Calculated properties

low-cristobalite SiO<sub>2</sub>(101) (single-silanol coverage: 4.9 nm⁻²), band of the O-H stretch of OH bonded to Si (one mode per cell) at the reacting site after the step O-SiMe3* + SiCl4 → O-SiCl3* + SiMe3Cl (earlier: SiMe3(NMe2) binds at O-H and loses NMe2 as HNMe2), cell covering 1.6 square nanometres by HSE06-D3(BJ) (remark: such values missed their lab check in r2SCAN+rVV10; the product may have lower forms) → harmonic wavenumber 3895 cm-1
solid Re(Me)4O, molecular crystal, space group C2/c, 2 formula units per primitive cell by rev-vdW-DF2 (remark: this method missed its lab check on differences between like compounds; probably too high, as the crystal has no thermal expansion or disorder) → sublimation entropy at 298 K and 1 bar 183 J/(mol K)
reaction Mo((CH3)3CN)2(N(CH3)2)2* → Mo(CH3C(CH2)(CH3)N)((CH3)3CN)(N(CH3)2)2* + H* on Si-terminated Mo3Si(110) by RPBE//rev-vdW-DF2 (remark: the reactant is unbound in this method, so this means little) → activation barrier from the adsorbed reactant 1.43 eV
adsorbed CH<sub>3</sub>CH(CH<sub>3</sub>)OH → adsorbed CH<sub>3</sub>C(CH<sub>3</sub>)OH + adsorbed H on Ir(111) bearing 2.5 Me-amd ligands per nm², 1.61 nm² cell, Me-amd: N,N'-dimethylacetamidinate by r2SCAN+rVV10//rev-vdW-DF2 (remark: the same calculation in rev-vdW-DF2 missed its lab check on clean surfaces' barriers; any barrier to entering the layer is left out) → energy of the transition state relative to the gas-phase reactant 0.03 eV
RuAl(110) with 4.0 fluorine atoms per square nanometre on the terrace, etch step *RuF + *F → RuF2(g) (the Ru is an adatom, and takes F from the terrace), simulation cell with a 1.00 nm² cross-section parallel to the surface by RPBE//r2SCAN+rVV10 (remark: not checked against measurements; its electronic state is in doubt; r2SCAN+rVV10's magnetism here may be an artefact) → activation barrier 1.07 eV, reverse barrier (from the adsorbed products) 0.04 eV
chlorinated α-Al<sub>2</sub>O<sub>3</sub>(0001), with 5.1 terminal Cl and 5.1 bridging OH per nm², reaction O-H* + SiH(NMe2)3 → O-SiH(NMe2)2* + HNMe2 (first ligand exchange), cell cross-section 1.37 nm² parallel to the surface by rev-vdW-DF2//r2SCAN+rVV10 (remark: not checked against measurements) → adsorption energy before reaction (negative if bound) -0.40 eV, reaction energy (from the separated reactants to the separated products) 1.07 eV, reaction energy (from the separated reactants to the separated products, at the best site found) -0.03 eV, reaction energy (from the separated reactants to the adsorbed products, before desorption) 0.68 eV, desorption energy of the gaseous product 0.39 eV
reaction of WO(NH<sub>2</sub>)<sub>3</sub>F with NH<sub>3</sub> to form WO(NH<sub>2</sub>)<sub>4</sub> and HF in the gas phase by CCSD(T)//ωB97X-D3(BJ) (remark: the same calculation in ωB97M-V missed its lab check on activation energies; the saddle lies below the separated products; its basis overbinds saddles with such heavy atoms, so the barrier is probably too low) → activation enthalpy at 298 K (from separated reactants, singlet path) 73.3 kJ/mol
ordered Mg<sub>0.125</sub>Zn<sub>0.875</sub>Se in F-43m, Re incorporated on the Zn sublattice, ordered alloy, Wyckoff position 4b coordinated by 4 Se atoms at 2.47 Å on average, using elemental reservoirs by r2SCAN with HSE06 band edges (remark: not checked against measurements) → formation energy with Fermi level in mid gap 4.33 eV, most stable charge with Fermi level in mid gap 1 e
glassy Si<sub>4</sub>O<sub>5</sub>N<sub>2</sub>, reaction Si-N + H2 → Si-H + H-N of one molecule with one Si-N bond, cleavage of one typical 1.73 Å bond between the attacked Si (bonded to 2 O, 2 N) and N (bonded to 3 Si, at 131° and 131° to the cleaved bond) by rev-vdW-DF2 on r2SCAN+rVV10 geometries (remark: the same calculation in r2SCAN+rVV10 missed its lab check on reaction energies; a learned potential made the glass; the attacked bond doesn't fully break) → reaction energy (from the free gas and the empty glass, negative if favourable) 1.52 eV
3C-SiC in F-43m, Mn incorporated on the Si sublattice, 3C polytype, charge -1, spin 2, about Cs symmetry, nucleus: Si with 4 C at 1.86 to 1.90 Å, 3.07 Å from the atom with the most spin, mean of 4 alike, the lower in isotropic coupling's size of 2 such by DD-PBE0 on HSE06 geometries (remark: the isotropic part lacks core polarization) → isotropic ²⁹Si hyperfine coupling a -7.57 MHz, axial ²⁹Si hyperfine coupling b (A∥ = a + 2b) -0.56 MHz
a shorted capacitor of tetragonal (P4mm) PbZr0.5Ti0.5O3 (001) between Co-ended CoAl(001) electrodes, 16 cation planes thick, ending in (Zr,Ti)O2 below and PbO above, ordered alloy, CsCl-type CoAl strained to fit the film, abrupt single-domain model, polarized toward the top interface by RPBE on r2SCAN+rVV10 geometries (remark: not checked against measurements; sensitive to spin; a band edge may be pinned at the Fermi level) → out-of-plane electric field in the film (negative if it opposes the polarization) -2.8 MV/cm
Cl impurity at the hcp Ru (11-24)[1-100] symmetric tilt GB, Ru-site substitution, solute areal density 3.1 nm⁻² by LAK + Landauer transport (remark: the same calculation in r2SCAN missed its lab check on pure metals' clean boundaries; may not be converged) → specific resistance added to the clean boundary's 0.141 fΩ m², specific resistance 0.890 fΩ m², mean electron reflection probability 61.1 %, Landauer conductance per area 0.6869 ×10¹⁵ S/m²
an O vacancy near the interface of HfSiO4 on Si(001), 7.1 Å into the amorphous HfSiO4 from interface 1, the upper (001) face of Si against HfSiO4, total charge +1, reaction: H in the O vacancy → the vacancy + H on a nearby anion by r2SCAN + transition-state theory with a kT/h prefactor (remark: one path at one site in one model; not checked against measurements) → log10 of the zero-point-corrected forward rate per second (at 125 °C) -18.1, log10 of the zero-point-corrected forward rate per second (at 400 °C) -5.2
wurtzite GaN in P63mc, Re on Ga's site, charge +1, spin 1/2, about Cs symmetry, nucleus: Ga with 4 N at 1.94 to 1.98 Å, 3.28 Å from the atom with the most spin, mean of 2 alike by r2SCAN on HSE06 geometries → quadrupole coupling eQVzz/h of ⁶⁹Ga 8.61 MHz, net spin on the atom (in its Voronoi cell) 0.006 electrons
β-phase Si<sub>3</sub>N<sub>4</sub>(0001) at coverages of 6.0 NH<sub>2</sub> nm⁻² and 6.0 NH nm⁻², reaction Ta-N-H* + BCl3 → Ta-N-BCl2* + HCl (next cycle's ligand exchange; following N-H* + TaCl5 → N-TaCl4* + HCl and then N-TaCl4* + NH3 → N-TaCl3(NH2)* + HCl and then N-TaCl3(NH2)* + NH3 → N-TaCl2(NH2)2* + HCl and then N-TaCl2(NH2)2* + NH3 → N-TaCl(NH2)3* + HCl and then N-TaCl(NH2)3* + NH3 → N-Ta(NH2)4* + HCl; the grafted Ta is bonded to one NH of the surface), calculated in a cell of 1.50 square nanometers by r2SCAN+rVV10 → calculated gap of the thin slab with its surface states (before the step) 3.38 eV, calculated gap of the thin slab with its surface states (after the step, with any gaseous product gone) 2.90 eV
Ag in Fm-3m, Zn on Ag's site at the 1/2⟨110⟩ edge dislocation, Burgers vector 1/2⟨110⟩, line along ⟨112⟩, glide plane (111), one defect per 9.9 Å of line by DFT (PBEsol) (remark: the same calculation in r2SCAN missed its lab check) → binding energy to the dislocation (positive if they attract) 0.13 eV